Computed values

Task: estimate the hybrid DFT (HSE06) result for dibarium trisilicate (Ba<sub>2</sub>Si<sub>3</sub>O<sub>8</sub>) (P2<sub>1</sub>, No. 4) ((001) in-plane biaxial strain of -1.5%).
Answer: calculated E<sub>g</sub> 6.34 eV

Q: What does HSE06+D3 give for C2HgN2 (I-42d) (at 4 GPa)?
A: The lattice parameter a is 9.175 angstrom, the lattice parameter c is 8.133 angstrom, the calculated density is 4.901 g/cc, the nearest-neighbor distance averaged over all atoms is 1.329 angstrom, the shortest N–neighbor distance in the first coordination shell is 1.153 angstrom and the first-shell N bond distance (max.) is 1.153 angstrom.
Measurements on C2HgN2 (tetragonal, I-42d) at ambient pressure find a = 9.643, c = 8.88 Å and a density of 4 g/cm³ (298 K).

Task: estimate the DFT (r2SCAN) result for LuAgO<sub>2</sub> (P6<sub>3</sub>/mmc, No. 194).
Answer: Hill-averaged shear modulus G<sub>H</sub> 30.38 GPa, E<sub>VRH</sub> 84.20 GPa, C<sub>11</sub> 190.5 GPa, C<sub>12</sub> 63.05 GPa and C<sub>13</sub> 82.85 GPa

Q: What does HISS give for α-cobalt (P6<sub>3</sub>/mmc, No. 194) (-0.8% [1-100] uniaxial strain)?
A: The net spin moment is 1.97 μ_B/atom.
In the lab, unstrained Co (hcp, P63/mmc) shows a saturation moment per atom of 1.7 μB.